Computed values

crystal; space group; theory; density [g cm⁻³]; average nearest-neighbor distance [Å]; cell length a [Å]; mean distance d_avg of the 8 nearest atoms from the Ti site [Å]
RuCuTi2; Fm-3m; r2SCAN; 7.497; 2.656; 6.133; 2.656